Simulation summary

* Ti₂WN₃ in #189: r2SCAN meta-GGA maximum local moment m_max 0.09 μ_B, Js 0.12 T, unsigned degree of spin polarisation at EF 42 %, energy gain of the FM state over the most stable alternative spin configuration 1.3 meV per magnetic atom
* Rh2MnAl in Fm-3m: r2SCAN meta-GGA maximum local moment m_max 3.88 μ_B, Js 0.00 T, unsigned degree of spin polarisation at EF 0.0 %, energy gain of the FM state over the most stable alternative spin configuration -20 meV per magnetic atom
* U₃Sb₂N₂ in #139: DFT (PBE) maximum local moment m_max 2.56 μ_B, Js 0.48 T, unsigned degree of spin polarisation at EF 99 %, energy gain of the FM state over the most stable alternative spin configuration 56 meV per magnetic atom
* GdRhIrSi₂ in #129: r2SCAN meta-GGA maximum local moment m_max 7.13 μ_B, Js 0.00 T, unsigned degree of spin polarisation at EF 0.0 %, energy gain of the FM state over the most stable alternative spin configuration -31 meV per magnetic atom
* Mn3PtC in P4/mmm: r2SCAN meta-GGA (remark: the magnetic order is undecided) maximum local moment m_max 3.39 μ_B, Js 0.00 T, unsigned degree of spin polarisation at EF 0.0 %, energy gain of the FM state over the most stable alternative spin configuration -133 meV per magnetic atom
* MnFe2SiN4 in P2221: r2SCAN meta-GGA maximum local moment m_max 3.33 μ_B, Js 0.00 T, unsigned degree of spin polarisation at EF 0.0 %
* AgVF7 in C2/m: r²SCAN+U maximum local moment m_max 0.35 μ_B, Js 0.00 T, energy gain of the FM state over the most stable alternative spin configuration -28 meV per magnetic atom
* Ba₂TaMoO₆ in #63: r2SCAN meta-GGA maximum local moment m_max 1.34 μ_B, Js 0.00 T
* Gd₂CF₂ in #164: HSE06 hybrid DFT maximum local moment m_max 6.93 μ_B, Js 0.00 T, energy gain of the FM state over the most stable alternative spin configuration -3 meV per magnetic atom
* NaCaCrF₆ in #182: DFT (PBEsol) (remark: the magnetic order is undecided) maximum local moment m_max 2.34 μ_B, Js 0.29 T, energy gain of the FM state over the most stable alternative spin configuration 0.0 meV per magnetic atom
* Na₄CoO₄ in #114: r2SCAN meta-GGA maximum local moment m_max 2.97 μ_B, Js 0.50 T, energy gain of the FM state over the most stable alternative spin configuration 1 meV per magnetic atom
* Fe₃Sb in #139: r2SCAN meta-GGA maximum local moment m_max 2.82 μ_B, Js 1.65 T, unsigned degree of spin polarisation at EF 43 %, energy gain of the FM state over the most stable alternative spin configuration 84.6 meV per magnetic atom